First-principles data

MoSCl (P2₁/m) / r2SCAN+rVV10 / heat of formation: -0.89 eV per atom
Zr4Ta2N3 (P4mm) / r2SCAN / mean atomic volume: 14.7 Å3/atom
Mn₂TlAsTe (I4mm) / HSE06 / largest site-resolved magnetic moment: 4.29 μB / net magnetization: 0.00 T / energetic preference for ferromagnetism over the lowest-lying alternative ordering: -271 meV per magnetic atom
BiHgOSeF (P4/nmm) / optB86b-vdW / density ρ: 8.45 g/cm^3 / energy above the convex hull of competing phases: 196 meV per atom
MgCoSe₂ (R3m) / HSE06 / computed Eg: 2.82 eV
MnCoAs (P6̄2m) / PBE / computed Eg: 0.00 eV
Mn₂Rh₄AlGe (P4/nmm) / r2SCAN / heat of formation: -0.74 eV per atom
LuTiSn (I4/mmm) / r2SCAN / shear modulus of elasticity: 44.9 GPa / Young's modulus (Y): 114 GPa
EuZr(BO₃)₂ (P6₃/m) / r2SCAN (remark: the magnetic order is undecided) / total magnetic moment per atom: 0.70 μB/atom
K2FeI4 (P21/m) / r2SCAN+rVV10 / density ρ: 3.81 g/cm^3 / energy above the convex hull of competing phases: 25 meV per atom / cohesive energy: 2.89 eV per atom
KAcSn₂O₆ (P4/mmm) / r2SCAN+rVV10 / total magnetic moment per atom: 0.00 μB/atom
Rb₂Te₂ (P2/m) / r2SCAN+rVV10 / total magnetic moment per atom: 0.00 μB/atom